BaRhAl (No. 62) by r²SCAN => DOS at EF 0.62 per eV per atom
NiCuZnAl (No. 216) by r²SCAN => DOS at EF 0.32 per eV per atom